Calculations on La2NiIr3Ge4 (space group P-4m2) with DFT-r2SCAN yield an occupation n_5d per Ir atom of 8.1, an occupied Ir 5d band centre relative to EF of -2.93 eV, an occupation n_4s per Ge atom of 1.4, an occupied Ge 4s band centre relative to EF of -9.25 eV, an occupation n_4p per Ge atom of 2.8 and an occupied Ge 4p band centre relative to EF of -3.73 eV.

With DFT-r2SCAN, we obtain for Sr6Pt(CN2)2N3 (space group P21212) a shortest C–N distance of 1.23 Å, a shortest Pt–N distance of 2.01 Å and a shortest Sr–N distance of 2.52 Å.

With DFT-r2SCAN, we obtain for MgGa6Sn (space group Amm2) an occupation n_5p per Sn atom of 2.5 and an occupied Sn 5p band centre relative to EF of -3.45 eV.

With r2SCAN+rVV10, we obtain for C10H14 (space group P21/c) an energy above hull (E_hull) of 209 meV/atom, an E_coh of 4.55 eV per atom and a theoretical density of 1.08 g cm⁻³.

Calculations on Ti4Mo3Ir (space group Pmmm) with DFT-r2SCAN yield a shortest Ti–Ir distance of 2.68 Å and a shortest Ti–Mo distance of 2.70 Å.

Calculations on MgGa2TeS6 (space group C2/c) with DFT-r2SCAN yield a density-of-states mass of conduction electrons of 2.5 m0, an effective density of states for electrons at T = 300 K of 9.8e+19 cm^-3, an energy separation to the next conduction band of 0.12 eV, an effective mass of a hole (m*h) of 1.3 m0, a DOS effective mass m*_DOS (holes) of 3.9 m0 and a Nv at 300 K of 1.9e+20 cm^-3.

Calculations on PaSc2Co2 (space group Immm) with DFT-r2SCAN yield a lightness (L*) of 81, a colour parameter a* of -4, a CIE b* of 5 and a C* of 6.

Calculations on LaCuAgZn3 (space group P-6m2) with DFT-r2SCAN yield a volume per atom of 18.1 Å³ per atom.